Relaxed structures from a DFT study of Mn on Ga's site at the threading edge (a-type) dislocation in GaN (P63mc)

They can include metastable forms and reference structures, such as a clean host or a free molecule. Learned potentials proposed many of the starting structures, and made any amorphous part.

The defect in the dipole's cell (Ga339MnN340, net moment 4 μB), relaxed in r2SCAN:
680
Lattice="27.1075 0 -0.0001 1.6682 27.6389 -0.0003 0 0 10.3674" pbc="T T T"
Ga 19.484 0.195 0.001
Ga 22.842 0.231 0.001
Ga 16.125 0.287 0
Ga 26.24 0.378 0.002
Ga 12.726 0.487 0.001
Ga 2.541 0.552 0.003
Ga 5.944 0.695 0.003
Ga 9.319 0.671 0.001
Ga 7.636 3.457 0
Ga 1.46 17.226 0.002
Ga 4.517 17.368 0.005
Ga 7.604 17.386 0.011
Ga 23.859 19.729 0
Ga 26.872 19.939 0.003
Ga 2.879 20.084 0.006
Ga 6.043 20.159 0.017
Ga 21.132 22.328 0.042
Ga 24.72 22.529 0.005
Ga 17.571 22.565 0.001
Ga 28.117 22.718 0.003
Ga 4.339 22.846 0.006
Ga 7.635 22.911 0.01
Ga 10.915 22.909 0.004
Ga 19.44 25.134 0.005
Ga 22.849 25.109 0.006
Ga 16.017 25.347 0.001
Ga 26.281 25.28 0.005
Ga 2.579 25.454 0.004
Ga 12.636 25.546 0.001
Ga 5.949 25.589 0.005
Ga 9.289 25.623 0.002
Ga 21.158 19.183 0.123
N 18.025 8.427 1.945
N 21.158 8.381 1.945
N 24.296 8.431 1.946
N 14.93 8.564 1.943
N 27.402 8.573 1.945
N 3.316 8.796 1.936
N 11.912 8.777 1.936
N 6.133 9.192 1.886
N 9.094 9.172 1.888
N 19.624 11.175 1.936
N 22.692 11.174 1.937
N 16.584 11.308 1.936
N 25.737 11.305 1.939
N 1.623 11.535 1.938
N 13.595 11.531 1.934
N 4.558 11.826 1.923
N 10.665 11.816 1.92
N 7.615 11.938 1.917
N 21.155 13.919 1.924
N 18.14 14.033 1.927
N 24.174 14.022 1.929
N 15.171 14.29 1.932
N 27.146 14.281 1.938
N 3.017 14.522 1.937
N 12.195 14.526 1.927
N 6.067 14.653 1.935
N 9.154 14.655 1.929
N 19.669 16.714 1.911
N 22.64 16.699 1.911
N 16.746 17.04 1.931
N 25.564 17.021 1.936
N 1.452 17.244 1.943
N 13.752 17.259 1.929
N 4.509 17.382 1.946
N 7.603 17.426 1.949
N 10.697 17.4 1.924
N 21.16 19.479 1.915
N 18.413 19.778 1.928
N 23.895 19.755 1.929
N 26.889 19.95 1.942
N 15.414 19.979 1.934
N 12.316 20.113 1.929
N 19.485 0.171 1.968
N 22.839 0.203 1.968
N 16.128 0.259 1.968
N 26.237 0.343 1.966
N 2.538 0.519 1.968
N 12.728 0.453 1.968
N 9.32 0.647 1.972
N 5.943 0.672 1.973
N 17.843 2.919 1.962
N 21.156 2.89 1.961
N 24.485 2.947 1.962
N 14.503 3.035 1.964
N 0.751 3.084 1.963
N 11.1 3.235 1.969
N 4.169 3.272 1.969
N 7.636 3.445 1.983
N 19.53 5.626 1.955
N 22.788 5.632 1.955
N 16.267 5.698 1.957
N 26.068 5.716 1.958
N 12.964 5.849 1.962
N 2.286 5.876 1.962
N 5.703 6.149 1.973
N 9.561 6.12 1.973
N 2.879 20.086 1.95
N 6.022 20.164 1.958
N 9.142 20.201 1.972
N 21.135 22.316 2
N 17.566 22.541 1.965
N 24.725 22.503 1.968
N 28.12 22.696 1.961
N 4.332 22.831 1.963
N 14.189 22.75 1.954
N 7.61 22.904 1.965
N 10.892 22.876 1.961
N 19.443 25.111 1.975
N 22.847 25.085 1.976
N 26.28 25.247 1.968
N 16.018 25.316 1.966
N 2.576 25.424 1.966
N 12.632 25.515 1.965
N 5.943 25.567 1.968
N 9.284 25.601 1.967
Ga 19.493 2.022 2.592
Ga 16.152 2.109 2.592
Ga 22.829 2.051 2.592
Ga 26.2 2.181 2.594
Ga 12.765 2.299 2.595
Ga 2.495 2.358 2.597
Ga 5.928 2.532 2.599
Ga 9.338 2.507 2.599
Ga 21.159 4.732 2.59
Ga 17.881 4.762 2.59
Ga 24.447 4.787 2.591
Ga 0.661 4.918 2.592
Ga 14.581 4.877 2.59
Ga 4.056 5.109 2.596
Ga 11.206 5.076 2.595
Ga 7.645 5.311 2.635
Ga 16.431 7.537 2.591
Ga 19.577 7.465 2.59
Ga 22.742 7.471 2.591
Ga 25.898 7.553 2.592
Ga 1.899 7.698 2.593
Ga 13.332 7.676 2.591
Ga 4.91 7.909 2.592
Ga 10.319 7.888 2.592
Ga 21.157 10.213 2.589
Ga 18.066 10.262 2.589
Ga 24.252 10.264 2.591
Ga 15.019 10.405 2.587
Ga 27.307 10.411 2.591
Ga 3.193 10.636 2.588
Ga 12.029 10.622 2.584
Ga 6.111 10.98 2.586
Ga 9.113 10.967 2.585
Ga 19.619 12.997 2.585
Ga 22.691 12.995 2.586
Ga 16.584 13.141 2.584
Ga 25.731 13.136 2.588
Ga 1.603 13.378 2.588
Ga 13.609 13.379 2.58
Ga 4.575 13.636 2.591
Ga 10.643 13.63 2.584
Ga 7.612 13.737 2.588
Ga 21.151 15.722 2.579
Ga 24.188 15.838 2.582
Ga 18.12 15.852 2.579
Ga 15.179 16.137 2.579
Ga 27.132 16.124 2.588
Ga 3.018 16.349 2.593
Ga 12.188 16.359 2.575
Ga 6.067 16.47 2.597
Ga 9.146 16.476 2.585
Ga 19.704 18.522 2.565
Ga 22.603 18.502 2.565
Ga 16.843 18.887 2.582
Ga 25.46 18.863 2.588
Ga 1.37 19.078 2.593
Ga 13.825 19.097 2.575
Ga 4.47 19.211 2.598
Ga 10.719 19.234 2.57
Ga 7.597 19.256 2.605
Ga 19.215 21.494 2.575
Ga 23.069 21.462 2.578
Ga 26.495 21.75 2.583
Ga 15.802 21.784 2.576
Ga 2.711 21.91 2.591
Ga 12.501 21.94 2.578
Ga 5.989 21.996 2.597
Ga 9.238 22.022 2.596
Ga 21.14 24.183 2.591
Ga 24.606 24.333 2.59
Ga 17.68 24.375 2.587
Ga 28.025 24.523 2.592
Ga 14.278 24.584 2.587
Ga 4.291 24.665 2.595
Ga 7.618 24.738 2.596
Ga 10.937 24.711 2.593
Ga 22.833 26.946 2.592
Ga 19.461 26.973 2.591
Ga 26.236 27.086 2.593
Ga 16.058 27.161 2.592
Ga 2.538 27.259 2.595
Ga 5.934 27.41 2.596
Ga 9.294 27.449 2.595
Ga 12.657 27.36 2.594
Ga 7.608 8.454 2.716
N 21.16 4.747 4.548
N 17.884 4.776 4.548
N 24.444 4.806 4.548
N 16.438 7.533 4.536
N 19.579 7.466 4.538
N 22.74 7.473 4.538
N 25.89 7.551 4.536
N 1.879 7.687 4.532
N 13.35 7.663 4.531
N 4.873 7.883 4.521
N 10.353 7.86 4.522
N 7.605 8.158 4.508
N 18.061 10.25 4.53
N 21.157 10.206 4.531
N 24.257 10.254 4.532
N 15.011 10.385 4.528
N 27.314 10.394 4.531
N 3.201 10.616 4.528
N 12.02 10.599 4.525
N 6.125 10.939 4.503
N 9.097 10.922 4.504
N 19.612 12.981 4.522
N 22.698 12.979 4.523
N 16.568 13.117 4.522
N 25.749 13.114 4.526
N 1.62 13.356 4.531
N 13.594 13.353 4.524
N 4.59 13.614 4.524
N 10.627 13.605 4.517
N 7.611 13.717 4.517
N 21.151 15.698 4.508
N 18.101 15.822 4.511
N 24.208 15.81 4.514
N 15.17 16.112 4.523
N 27.144 16.103 4.531
N 3.029 16.332 4.534
N 12.182 16.334 4.517
N 6.073 16.46 4.535
N 9.141 16.46 4.523
N 22.635 18.446 4.478
N 19.673 18.464 4.479
N 25.452 18.842 4.529
N 16.855 18.863 4.524
N 1.368 19.065 4.541
N 13.838 19.079 4.523
N 4.474 19.206 4.547
N 10.738 19.218 4.525
N 15.811 21.792 4.549
N 12.51 21.948 4.54
N 19.493 2.043 4.556
N 16.15 2.133 4.556
N 22.831 2.075 4.555
N 26.2 2.213 4.555
N 12.762 2.328 4.56
N 2.497 2.391 4.56
N 9.334 2.531 4.569
N 5.929 2.555 4.57
N 0.655 4.941 4.55
N 14.586 4.894 4.55
N 4.05 5.135 4.56
N 11.209 5.1 4.56
N 7.641 5.323 4.594
N 7.605 19.251 4.553
N 19.213 21.517 4.563
N 23.071 21.491 4.565
N 26.488 21.762 4.556
N 2.708 21.922 4.555
N 5.99 22.005 4.558
N 9.247 22.026 4.557
N 21.14 24.194 4.573
N 17.679 24.406 4.558
N 24.606 24.367 4.561
N 14.277 24.609 4.554
N 28.025 24.554 4.557
N 4.292 24.69 4.559
N 10.936 24.73 4.556
N 7.621 24.753 4.56
N 19.459 26.996 4.562
N 22.833 26.969 4.563
N 26.238 27.12 4.558
N 16.053 27.192 4.558
N 2.54 27.293 4.559
N 5.937 27.437 4.562
N 12.652 27.387 4.56
N 9.293 27.472 4.562
Ga 19.484 0.195 5.185
Ga 22.842 0.232 5.185
Ga 16.124 0.286 5.184
Ga 26.239 0.378 5.186
Ga 12.723 0.484 5.184
Ga 2.541 0.553 5.187
Ga 5.944 0.695 5.186
Ga 9.318 0.669 5.185
Ga 17.843 2.939 5.181
Ga 21.157 2.91 5.182
Ga 24.487 2.972 5.182
Ga 0.751 3.114 5.183
Ga 14.501 3.06 5.181
Ga 4.17 3.306 5.183
Ga 11.098 3.266 5.181
Ga 7.636 3.456 5.184
Ga 19.531 5.635 5.179
Ga 22.788 5.642 5.179
Ga 16.271 5.706 5.177
Ga 26.064 5.728 5.177
Ga 2.28 5.888 5.173
Ga 12.971 5.858 5.172
Ga 9.558 6.143 5.17
Ga 5.705 6.178 5.17
Ga 18.026 8.42 5.18
Ga 21.158 8.377 5.18
Ga 24.296 8.425 5.181
Ga 14.933 8.548 5.179
Ga 27.398 8.559 5.181
Ga 3.307 8.775 5.18
Ga 11.92 8.754 5.178
Ga 6.163 9.136 5.157
Ga 9.061 9.115 5.158
Ga 19.619 11.161 5.18
Ga 22.696 11.16 5.181
Ga 16.573 11.288 5.178
Ga 25.747 11.287 5.181
Ga 1.633 11.513 5.179
Ga 13.584 11.507 5.174
Ga 4.577 11.798 5.175
Ga 10.644 11.786 5.171
Ga 7.615 11.914 5.172
Ga 21.155 13.898 5.178
Ga 18.124 14.008 5.177
Ga 24.189 13.999 5.18
Ga 15.155 14.265 5.172
Ga 27.162 14.259 5.179
Ga 3.034 14.501 5.182
Ga 12.18 14.502 5.172
Ga 6.074 14.639 5.181
Ga 9.147 14.64 5.175
Ga 19.654 16.67 5.175
Ga 22.655 16.657 5.176
Ga 16.737 17.018 5.173
Ga 25.573 17.001 5.179
Ga 1.46 17.226 5.186
Ga 13.746 17.239 5.171
Ga 4.515 17.371 5.19
Ga 7.609 17.419 5.185
Ga 10.698 17.378 5.166
Ga 23.858 19.729 5.184
Ga 18.449 19.751 5.181
Ga 26.87 19.939 5.187
Ga 15.436 19.965 5.177
Ga 2.873 20.085 5.19
Ga 12.338 20.109 5.165
Ga 6.028 20.166 5.197
Ga 9.187 20.182 5.176
Ga 21.132 22.328 5.225
Ga 24.719 22.529 5.189
Ga 17.57 22.564 5.184
Ga 28.114 22.719 5.187
Ga 4.331 22.85 5.19
Ga 14.196 22.767 5.177
Ga 7.617 22.912 5.193
Ga 10.898 22.886 5.181
Ga 19.44 25.134 5.189
Ga 22.848 25.109 5.19
Ga 16.015 25.345 5.184
Ga 26.28 25.28 5.188
Ga 2.578 25.456 5.188
Ga 12.629 25.537 5.184
Ga 5.947 25.59 5.189
Ga 9.285 25.622 5.188
Ga 21.159 19.183 5.307
N 26.237 0.343 7.15
N 17.843 2.919 7.145
N 21.156 2.89 7.145
N 24.486 2.947 7.146
N 14.503 3.035 7.147
N 0.751 3.083 7.147
N 19.53 5.626 7.139
N 22.788 5.632 7.139
N 16.267 5.698 7.141
N 26.069 5.716 7.141
N 12.964 5.849 7.145
N 2.287 5.876 7.146
N 18.025 8.427 7.128
N 21.159 8.381 7.129
N 24.296 8.431 7.13
N 14.93 8.563 7.127
N 27.402 8.573 7.129
N 3.316 8.796 7.12
N 11.913 8.776 7.119
N 6.133 9.192 7.07
N 9.094 9.172 7.072
N 19.624 11.175 7.119
N 22.692 11.174 7.12
N 16.584 11.307 7.12
N 25.737 11.305 7.122
N 1.623 11.535 7.122
N 13.596 11.53 7.118
N 4.558 11.826 7.106
N 10.665 11.814 7.103
N 7.615 11.937 7.1
N 21.156 13.919 7.108
N 18.14 14.033 7.111
N 24.175 14.022 7.113
N 15.172 14.289 7.116
N 27.146 14.282 7.122
N 3.018 14.523 7.121
N 12.198 14.523 7.111
N 6.068 14.654 7.117
N 9.155 14.652 7.112
N 19.67 16.714 7.095
N 22.641 16.699 7.094
N 16.748 17.04 7.115
N 25.565 17.021 7.12
N 1.454 17.244 7.126
N 13.755 17.258 7.113
N 4.512 17.382 7.13
N 7.611 17.424 7.125
N 10.703 17.383 7.104
N 21.162 19.479 7.099
N 18.416 19.778 7.111
N 23.896 19.755 7.113
N 26.892 19.949 7.126
N 15.42 19.978 7.118
N 2.885 20.085 7.135
N 12.337 20.116 7.109
N 6.039 20.16 7.148
N 9.191 20.18 7.126
N 17.567 22.541 7.149
N 28.122 22.696 7.146
N 4.337 22.829 7.148
N 14.194 22.751 7.138
N 10.902 22.873 7.136
N 16.019 25.316 7.15
N 2.578 25.423 7.15
N 12.632 25.514 7.148
N 19.485 0.171 7.151
N 22.839 0.203 7.151
N 16.129 0.259 7.151
N 2.539 0.518 7.151
N 12.729 0.453 7.151
N 9.32 0.646 7.156
N 5.944 0.671 7.157
N 11.1 3.235 7.152
N 4.169 3.271 7.153
N 7.636 3.445 7.166
N 5.703 6.148 7.157
N 9.561 6.12 7.157
N 21.135 22.316 7.184
N 24.726 22.503 7.152
N 7.621 22.893 7.152
N 19.444 25.111 7.159
N 22.847 25.084 7.16
N 26.28 25.246 7.152
N 5.947 25.563 7.152
N 9.286 25.599 7.152
Ga 19.706 18.522 7.748
Ga 22.605 18.502 7.749
Ga 10.751 19.217 7.732
Ga 19.493 2.022 7.775
Ga 16.152 2.109 7.775
Ga 22.83 2.051 7.776
Ga 26.2 2.181 7.777
Ga 12.765 2.299 7.778
Ga 2.496 2.357 7.78
Ga 5.928 2.531 7.783
Ga 9.338 2.507 7.783
Ga 21.159 4.732 7.774
Ga 17.881 4.762 7.774
Ga 24.447 4.787 7.774
Ga 0.662 4.918 7.775
Ga 14.581 4.877 7.774
Ga 4.056 5.109 7.78
Ga 11.206 5.076 7.779
Ga 7.644 5.311 7.819
Ga 16.431 7.537 7.774
Ga 19.577 7.465 7.774
Ga 22.742 7.471 7.775
Ga 25.898 7.552 7.776
Ga 1.899 7.698 7.777
Ga 13.332 7.676 7.775
Ga 4.91 7.909 7.776
Ga 10.319 7.887 7.776
Ga 21.158 10.213 7.773
Ga 18.067 10.262 7.773
Ga 24.252 10.264 7.774
Ga 15.019 10.405 7.771
Ga 27.307 10.411 7.775
Ga 3.193 10.636 7.771
Ga 12.03 10.621 7.767
Ga 6.111 10.98 7.769
Ga 9.113 10.966 7.768
Ga 19.619 12.997 7.769
Ga 22.691 12.995 7.77
Ga 16.585 13.14 7.768
Ga 25.732 13.136 7.772
Ga 1.604 13.378 7.772
Ga 13.611 13.377 7.764
Ga 4.576 13.636 7.774
Ga 10.644 13.629 7.767
Ga 7.612 13.736 7.771
Ga 21.152 15.722 7.763
Ga 24.189 15.838 7.766
Ga 18.122 15.852 7.763
Ga 15.181 16.136 7.763
Ga 27.134 16.124 7.772
Ga 3.02 16.35 7.777
Ga 12.193 16.353 7.762
Ga 6.072 16.471 7.777
Ga 9.15 16.471 7.768
Ga 16.847 18.886 7.766
Ga 25.462 18.863 7.772
Ga 1.374 19.078 7.777
Ga 13.834 19.096 7.762
Ga 4.479 19.211 7.781
Ga 7.625 19.249 7.777
Ga 19.217 21.494 7.759
Ga 23.07 21.462 7.762
Ga 26.496 21.75 7.767
Ga 15.805 21.784 7.759
Ga 2.714 21.909 7.775
Ga 12.508 21.94 7.761
Ga 5.996 21.993 7.783
Ga 9.26 22.013 7.779
Ga 21.141 24.183 7.774
Ga 24.607 24.333 7.774
Ga 17.681 24.375 7.771
Ga 28.026 24.523 7.776
Ga 14.279 24.585 7.771
Ga 4.293 24.663 7.779
Ga 7.623 24.731 7.781
Ga 10.94 24.709 7.776
Ga 22.833 26.946 7.776
Ga 19.461 26.973 7.775
Ga 26.236 27.085 7.777
Ga 16.058 27.161 7.775
Ga 2.539 27.258 7.779
Ga 5.936 27.407 7.779
Ga 9.294 27.447 7.779
Ga 12.658 27.36 7.777
Ga 7.608 8.454 7.899
N 19.493 2.043 9.74
N 16.151 2.134 9.74
N 22.831 2.075 9.739
N 26.201 2.212 9.739
N 12.763 2.331 9.743
N 2.497 2.391 9.744
N 21.16 4.747 9.732
N 17.884 4.776 9.732
N 24.445 4.805 9.732
N 0.655 4.94 9.734
N 14.587 4.895 9.734
N 4.05 5.135 9.743
N 11.21 5.1 9.744
N 16.438 7.533 9.719
N 19.579 7.466 9.721
N 22.74 7.473 9.722
N 25.89 7.551 9.72
N 1.879 7.687 9.715
N 13.35 7.663 9.715
N 4.872 7.882 9.704
N 10.353 7.86 9.706
N 7.605 8.157 9.692
N 18.061 10.25 9.714
N 21.157 10.206 9.715
N 24.256 10.254 9.715
N 15.011 10.385 9.712
N 27.313 10.393 9.715
N 3.2 10.615 9.711
N 12.02 10.598 9.709
N 6.124 10.937 9.687
N 9.097 10.921 9.687
N 19.611 12.981 9.706
N 22.698 12.98 9.707
N 16.567 13.118 9.706
N 25.748 13.114 9.71
N 1.619 13.356 9.714
N 13.594 13.353 9.708
N 4.587 13.609 9.706
N 10.628 13.601 9.7
N 7.61 13.712 9.701
N 21.151 15.698 9.691
N 18.1 15.823 9.695
N 24.208 15.81 9.697
N 15.168 16.113 9.706
N 27.144 16.103 9.715
N 3.029 16.332 9.718
N 12.178 16.335 9.704
N 6.067 16.445 9.716
N 9.142 16.448 9.707
N 22.634 18.446 9.661
N 19.671 18.464 9.662
N 25.454 18.842 9.713
N 16.851 18.863 9.708
N 1.372 19.065 9.724
N 13.828 19.083 9.712
N 4.485 19.204 9.73
N 7.62 19.198 9.738
N 10.736 19.207 9.661
N 19.213 21.517 9.747
N 23.072 21.491 9.748
N 15.812 21.792 9.732
N 26.49 21.762 9.739
N 2.713 21.921 9.739
N 6.005 21.998 9.743
N 12.515 21.952 9.726
N 9.291 22.065 9.735
N 17.679 24.406 9.742
N 24.607 24.367 9.744
N 14.28 24.611 9.737
N 28.027 24.553 9.741
N 4.295 24.686 9.742
N 10.949 24.748 9.738
N 7.624 24.754 9.743
N 19.459 26.996 9.746
N 22.834 26.969 9.746
N 26.239 27.119 9.742
N 16.055 27.193 9.742
N 2.541 27.292 9.742
N 5.938 27.436 9.745
N 12.656 27.394 9.743
N 9.293 27.474 9.745
N 9.335 2.532 9.753
N 5.929 2.556 9.753
N 7.641 5.323 9.777
N 21.14 24.194 9.757
Ga 6.162 9.135 10.341
Ga 9.061 9.114 10.342
Ga 10.689 17.381 10.348
Ga 12.322 20.116 10.349
Ga 17.843 2.939 10.365
Ga 21.157 2.91 10.366
Ga 24.487 2.972 10.366
Ga 0.751 3.114 10.366
Ga 14.502 3.062 10.365
Ga 4.17 3.306 10.366
Ga 11.098 3.267 10.365
Ga 19.531 5.635 10.363
Ga 22.788 5.642 10.363
Ga 16.271 5.707 10.361
Ga 26.064 5.728 10.361
Ga 2.279 5.888 10.357
Ga 12.971 5.858 10.356
Ga 9.558 6.143 10.353
Ga 5.705 6.177 10.354
Ga 18.026 8.42 10.363
Ga 21.158 8.377 10.364
Ga 24.296 8.425 10.364
Ga 14.933 8.548 10.363
Ga 27.398 8.559 10.365
Ga 3.307 8.774 10.363
Ga 11.92 8.753 10.362
Ga 19.619 11.161 10.363
Ga 22.695 11.161 10.364
Ga 16.573 11.288 10.362
Ga 25.747 11.287 10.365
Ga 1.633 11.513 10.363
Ga 13.584 11.507 10.358
Ga 4.576 11.795 10.359
Ga 10.645 11.784 10.355
Ga 7.615 11.91 10.356
Ga 21.154 13.898 10.362
Ga 18.124 14.008 10.361
Ga 24.189 13.999 10.364
Ga 15.154 14.266 10.356
Ga 27.161 14.259 10.363
Ga 3.033 14.5 10.366
Ga 12.179 14.501 10.356
Ga 6.071 14.629 10.366
Ga 9.149 14.631 10.36
Ga 19.653 16.67 10.359
Ga 22.655 16.657 10.36
Ga 16.735 17.018 10.357
Ga 25.573 17.001 10.363
Ga 13.742 17.239 10.356
Ga 18.447 19.751 10.365
Ga 15.432 19.967 10.361
Mn 9.183 20.177 10.351
Ga 14.2 22.769 10.361
